First-principles data

At the DFT (r2SCAN) level, Zn2IrY3 [P4/mmm, #123] shows a ρλ along the c-axis of 22.92 10⁻¹⁶ Ω m².